- copper antimony disulfide (C2/c, No. 15): DFT-r2SCAN m*$_{DOS}$ (electrons) 1.5 m0, N$_C$ (300 K) 4.6e+19 cm⁻³, ΔE to next CB 0.11 eV, hole effective mass m$_p$* 2.0 m0, density of states effective mass of holes 5.9 m0, effective density of states in the valence band at 300 K 3.6e+20 cm⁻³
- Tm$_6$ReO$_{12}$ (R$\bar{3}$, No. 148): DFT-r2SCAN elastic modulus c$_{11}$ 245 GPa, elastic modulus c$_{12}$ 156 GPa, elastic modulus c$_{13}$ 106 GPa, elastic modulus c$_{33}$ 286 GPa, elastic modulus c$_{44}$ 76.1 GPa, elastic modulus c$_{14}$ -22.6 GPa
- La$_5$Ge$_2$Bi$_2$ (Cmce, No. 64): r2SCAN+rVV10 bulk resistivity times mean free path along the axis where the product is largest 51.4 ×10⁻¹⁶ Ω m², transport spin polarization P$_t$ 48 %
- NaLiFe$_2$Si$_4$O$_{12}$ (C2, No. 5): r2SCAN+U energy above the hull (EAH) 4 meV/atom, mass per unit volume 3.48 g/cm3
- PdTi$_4$S$_8$ (R$\bar{3}$m, No. 166): DFT-r2SCAN plasma energy 1.76 eV, root-mean-square Fermi velocity 2.41 ×10⁵ m/s, interconnect figure of merit ρλ 41.8 ×10⁻¹⁶ Ω m², minimum plasma frequency 1.42 eV, max. plasma freq. 1.90 eV, ρλ product along the best axis 35.0 ×10⁻¹⁶ Ω m²
- YScH$_2$Cl$_4$ (P$\bar{6}$m2, No. 187): r2SCAN+rVV10 electron band mass 4.00 m0
- calcium titanium sulfide (P1, No. 1): DFT-r2SCAN cell volume per atom 23.5 Å3/atom
- Cs2Li4SbAs (Pmm2): r2SCAN+SOC SOC-corrected r2SCAN band gap 1.10 eV